At the HSE06 level, the SnCdPb2Te4(110) surface [P4mm, #99] (film 15.8 angstroms in thickness) (remark: doubtful) shows a theoretical smallest direct gap of 1.047 eV.
According to HSE12s, TiTa4C5 [R-3m, #166] has a density of states within about 0.4 eV of the Fermi level of 0.257 states/eV per atom.
According to HSE06, the AuCu3-type Ir3U(111) surface (film 6.9 angstroms in thickness) (remark: doubtful: it includes the strain energy of another functional's geometry) has a surface energy of 2.4 J/m².
At the HSE06 level, the (010) surface of AgInSeTe [Cc] (13.3 Å film) shows an ionization energy of 5.8 eV.
According to r2SCAN, a neutral Sb vacancy defect (4-fold site) in InRh4Ca2Sb3 [P-4m2, #115] (30-atom supercell, elemental reference states) has a formation energy of 2.6 eV.
At the OFR2 level, Ni2Cu2Ca3As4 [P-3m1, #164] shows a density of states within about 0.4 eV of the Fermi level of 0.383 states/eV per atom.
At the HSE06 level, a vanadium substitutional on W (site 1 of 5) in MoW5Ta [Fmm2, #42] (with 5% vanadium) shows a density of states within about 0.4 eV of the Fermi level of 0.354 states/eV per atom.
According to HSE06, the neutral Mo self-interstitial in Mo3Se3I [R-3, #148] (28-atom supercell, elemental reference states) (remark: doubtful: it includes the strain energy of another functional's geometry) has a formation energy of 1.1 eV.
At the r2SCAN level, a Cu substitutional on Ag in Ag3Pt [Pm-3m, #221] (1 in every 24 substituted) shows a lattice constant a of 4.039 Å, a mean distance from the doped site to its 12 nearest neighbours of 2.814 Å and a change in volume per atom of -0.921 %.
According to r²SCAN+SOC, Bi substituting for Sn in Ti2Sn [P63/mmc] (1 in 12) has a substitution energy of 1.0 eV.
At the r2SCAN level, the CuUO4(010) surface [P2_1/c, #14] (film 9.9 angstroms in thickness) shows a mean distance to the nearest neighbour of 1.885 Å, a distance between the film's outermost nuclei of 9.600 Å and a shortest distance between two atoms of 1.839 Å.
According to PBEsol, the (11-20) surface of FeCo4Ni [P3m1] (3.7 Å film) (remark: doubtful) has a spin polarisation near the Fermi level of -72.19 %.